formula, symmetry, system, method, remark, A_iso(⁶⁹Ga) [MHz], ⁶⁹Ga anisotropic hyperfine parameter b (A∥ = a + 2b) [MHz]
beta-gallium oxide, -, "native oxygen interstitial neighboring a native oxygen interstitial (O_{i}–O_{i}), charge +1, spin 1/2, about C1 symmetry, nucleus: Ga with 6 O at 1.91 to 2.04 Å, 2.02 Å from the atom with the most spin", r²SCAN on HSE06 geometries, this charge is never the stable one; the isotropic part lacks core polarization; in a test radical the isotropic part was over 25% off the all-electron value, -49.1, 1.76
wurtzite GaN, P63mc, "Fe on Ga's site next to a vacancy of N, charge +1, spin 5/2, about Cs symmetry, nucleus: Ga with 3 N at 1.93 to 1.94 Å, 3.21 Å from the atom with the most spin, mean of 2 alike", DD-PBE0 on HSE06 geometries, the isotropic part lacks core polarization, 21.2, 2.28
monoclinic IGZO, P2/m, "substitutional lithium impurity at the zinc site (Li_{Zn}), Ga and Zn ordered in rows, charge +1, spin 1, about C1 symmetry, nucleus: Ga with 5 O at 1.85 to 2.10 Å, 1.98 Å from the atom with the most spin, mean of 2 alike", r²SCAN on HSE06 geometries, the isotropic part lacks core polarization; in a test radical the isotropic part was over 25% off the all-electron value, -29.5, -0.56